Simulation summary

formula  symmetry  system  functional  specific surface energy [J/m^2]
Au5CuSn6  P-31m, #162  (10-10) surface, film thickness 12.9 Å  DFT (PBEsol)  0.77
Sc2PdAg  Fm-3m, #225  (110) surface, film thickness 9.4 Å  AM05  1.37
TaCoNi2  I-4m2, #119  (100) surface, film thickness 3.6 Å  EAM (force field)  2.22
KLiO  Cmce, #64  (001) surface, film thickness 9.6 Å  r2SCAN+D3(BJ)-ATM  1.08